DFT results

Formula & System & Method & Remark & Fermi level, counted upwards from the conduction band minimum, at which the ion takes two electrons and parts into a neutral O vacancy and a distant ion (charge +1) [eV] \\
\hline
one F atom replacing one O atom in amorphous In-Ga-Zn oxide (In:Ga:Zn atomic ratio 3:2:1) & O site originally coordinated by Ga (1.84 Å) and two In (2.08 and 2.11 Å) & HISS & a learned potential made the glass; not checked against measurements; one site in one model & 0.36 \\
F_O in amorphous Ga-Zn oxide (Ga:Zn = 2:1) & Ga–O bond distances of 1.84, 1.86 and 1.89 Å at this oxygen site before the defect is introduced & HISS & a learned potential made the glass; not checked against measurements; one site in one model; a lower form exists & 0.01 \\
fluorine substituting for oxygen in amorphous InGaZnO4 with a low density of 5.53 g/cm³ & first coordination shell of the O site before defect formation: Zn 1.82 Å, Ga 1.90 Å, In 2.21 Å, In 2.49 Å & r2SCAN & a learned potential made the glass; not checked against measurements; one site in one model & 0.45 \\
F on O's site in amorphous In-Ga-Zn oxide (In:Ga:Zn = 5:1:6) & at an O site originally bonded to Ga at 1.84 Å, In at 2.06 Å, In at 2.16 Å & HSE06 & a learned potential made the glass; not checked against measurements; one site in one model; includes a lasting rearrangement of the glass & 0.32 \\
one F atom replacing one O atom in amorphous In-Ga-Zn oxide (In:Ga:Zn atomic ratio 1:3:2) & site: O, original bonds: O–Ga 1.82 Å, O–Ga 1.83 Å, O–Zn 1.99 Å & HSE06 (relaxed in HSE06) & a learned potential made the glass; not checked against measurements; one site in one model & -0.09 \\
one Cl atom replacing one O atom in amorphous In-Ga-Zn oxide (In:Ga:Zn atomic ratio 1:2:1) & O site whose first coordination shell was Ga, Ga, In and Zn at 1.84, 1.93, 2.10 and 2.30 Å, respectively & HSE06 (relaxed in HSE06) & a learned potential made the glass; not checked against measurements; one site in one model; includes a lasting rearrangement of the glass & 0.37 \\
one F atom replacing one O atom in amorphous In-Ga-Zn oxide (In:Ga:Zn atomic ratio 2:1:1) & oxygen site, original nearest neighbors: Ga 1.79 Å, Zn 1.93 Å, In 2.08 Å & r2SCAN & a learned potential made the glass; not checked against measurements; one site in one model & 0.82 \\
one F atom replacing one O atom in amorphous In-Ga-Zn oxide (In:Ga:Zn atomic ratio 2:1:2) & O site with Ga–O = 1.82 Å and In–O = 2.17, 2.27, 2.31 Å before defect formation & HSE06 & a learned potential made the glass; not checked against measurements; one site in one model & 0.89 \\
Cl_O in amorphous In-Ga oxide (In:Ga = 1:1) & per-site values, averaged & DD-PBE0 & a learned potential made the glass; not checked against measurements; the sites that gave a value needn't be typical & 0.29 \\
F_O in amorphous In-Ga oxide (In:Ga = 1:5) & Ga–O bond distances of 1.83, 1.95 and 1.95 Å at this oxygen site before the defect is introduced & HSE06 & a learned potential made the glass; not checked against measurements; one site in one model & 0.78 \\
one F atom replacing one O atom in amorphous In-Ga-Zn oxide (In:Ga:Zn atomic ratio 5:1:3) & O site with Zn–O = 2.10 Å and In–O = 2.10, 2.12, 2.33 Å before defect formation & DD-PBE0 & a learned potential made the glass; not checked against measurements; one site in one model & 0.42 \\
F_O in amorphous In-Zn oxide (In:Zn = 1:2) & O site, originally CN = 4 with r(Zn–O) = 1.96, 2.03 Å and r(In–O) = 2.06, 2.46 Å & DD-PBE0 & a learned potential made the glass; not checked against measurements; one site in one model & 0.38 \\
F_O in amorphous In-Zn oxide (In:Zn = 1:5) & per-site values, averaged & HISS & a learned potential made the glass; not checked against measurements; the sites that gave a value needn't be typical; some of the neutral vacancies are shallow in r2SCAN, and may ionise in a larger cell & 0.54 \\
one F atom replacing one O atom in amorphous In-Ga-Zn oxide (In:Ga:Zn atomic ratio 1:4:1) & site: O, original bonds: O–Ga 1.87 Å, O–Ga 2.10 Å, O–In 2.18 Å & HISS & a learned potential made the glass; not checked against measurements; one site in one model & 0.74 \\
Cl on O's site in amorphous In-Ga-Zn oxide (In:Ga:Zn = 1:1:2) & at an O site originally bonded to Zn at 1.94 Å, Zn at 2.00 Å, In at 2.12 Å, Ga at 2.14 Å & HSE06 & a learned potential made the glass; not checked against measurements; one site in one model; includes a lasting rearrangement of the glass & 0.34 \\
one F atom replacing one O atom in amorphous In-Ga-Zn oxide (In:Ga:Zn atomic ratio 3:1:2) & In–O bond distances of 2.07, 2.13 and 2.15 Å at this oxygen site before the defect is introduced & HISS & a learned potential made the glass; not checked against measurements; one site in one model; includes a lasting rearrangement of the glass & 0.72 \\
F_O in amorphous Ga-Zn oxide (Ga:Zn = 5:1) & Ga–O bond distances of 1.83, 1.84 and 1.92 Å at this oxygen site before the defect is introduced & HSE06 (relaxed in HSE06) & a learned potential made the glass; not checked against measurements; one site in one model; includes a lasting rearrangement of the glass & -0.70 \\
one F atom replacing one O atom in amorphous In-Ga-Zn oxide (In:Ga:Zn atomic ratio 1:3:6) & O site with Ga–O = 1.84 Å and Zn–O = 1.99, 2.01, 2.07 Å before defect formation & HSE06 (relaxed in HSE06) & a learned potential made the glass; not checked against measurements; one site in one model & 0.44 \\
F on O's site in amorphous In-Zn oxide (In:Zn = 5:1) & at an O site originally bonded to In at 2.04 Å, In at 2.11 Å, In at 2.15 Å & DD-PBE0 & a learned potential made the glass; not checked against measurements; one site in one model & 0.64 \\
F_O in a-Ga2O3 & Ga–O bond distances of 1.85, 1.85 and 1.96 Å at this oxygen site before the defect is introduced & HSE06 & a learned potential made the glass; not checked against measurements; one site in one model & -0.01 \\